Calculated properties

When an O atom (bonded to 2 In and 2 Zn; 3.41 Å from the defect) at interstitial H (charge +1; as a hydroxyl; nearest metals In at 2.6 Å, In at 2.7 Å, Zn at 2.8 Å, Zn at 3.0 Å and In at 3.1 Å) in a-InGaZnO4 at a low density of 5.53 g/cm³ is calculated with r2SCAN meta-GGA (remark: such values missed their lab check; a learned potential made the glass), the quadrupole coupling C_Q of ¹⁷O is -1.29 MHz and the field-gradient asymmetry η is 0.59.